[transition-state theory on r²SCAN+rVV10] clean W(110) surface, reaction Mo(CO)6 → Mo(CO)5* + CO* at a full inhibitor layer of methanethiol (bound by MeSH → CH3S* + ½ H2; 8.1 per nm²), in-plane cell area 1.48 nm², pressure of the gas 10 Pa (remark: not checked against measurements; a higher saddle may lie on the way; from a constrained structure, not a true saddle; other bonds change too; the inhibitors move aside, over an unknown barrier; the top may be a constrained point on the way into the layer; with estimated vibrations): log₁₀ of the Arrhenius prefactor for the surface reaction starting from the adsorbed state, in s⁻¹, at 250 °C = 10.0, log10[k(250 °C)/s⁻¹] for the adsorbed precursor state reacting = -19.2
[transition-state theory on r²SCAN+rVV10] a-SiO2 with an OH site density of 4.1 sites/nm², reaction O-[C8H11O2Si]* + HfCl4 → O-HfCl3* + [C8H11O2Si]Cl at a full inhibitor layer of trimethoxy(phenyl)silane (bound by SiPh(OMe)3 + H* → SiC8H11O2* + CH4O; 2.1 per nm²), in-plane cell area 1.45 nm², pressure of the gas 10 Pa (remark: not checked against measurements; one patch of a glass that a learned potential made; the slab has a lower form; with estimated vibrations): log₁₀ of the Arrhenius prefactor for the surface reaction starting from the adsorbed state, in s⁻¹, at 250 °C = 13.1, log10[k(250 °C)/s⁻¹] for the adsorbed precursor state reacting = -11.7
[transition-state theory on r²SCAN+rVV10] clean Ru(0001) surface, reaction Ta(NMe2)5 → Ta(NMe2)4* + NMe2* (Ta(NMe2)5 = pentakis(dimethylamido)tantalum) at a full inhibitor layer of acetylacetone (enol) (bound by Hacac → C5H7O2* + ½ H2; 2.5 per nm²), less one molecule per cell,, in-plane cell area 1.57 nm², pressure of the gas 10 Pa (remark: not checked against measurements; with estimated vibrations): log₁₀ of the Arrhenius prefactor for the surface reaction starting from the adsorbed state, in s⁻¹, at 250 °C = 9.0, log10[k(250 °C)/s⁻¹] for the adsorbed precursor state reacting = -16.5